{"compound": "C₂HfSi", "space_group": "P6₃mc", "method": "PBEsol", "remark": "doubtful", "static dielectric constant": 16.8}
{"compound": "FO₂RbSe", "space_group": "P2₁/m", "method": "TASK", "remark": "doubtful", "hole mass (harmonic mean over directions) [m_e]": 4.424}
{"compound": "BaCa₃Sb₄Sn₂", "space_group": "C2", "system": "under 1 GPa pressure", "method": "PBEsol", "volume [Å³ per atom]": 29.5}
{"compound": "C₁₀H₁₂As₂", "space_group": "P1̄", "method": "r2SCAN+D3(BJ)", "remark": "doubtful: two programs disagree under rVV10", "hole mass (harmonic mean over directions) [m_e]": 4.046}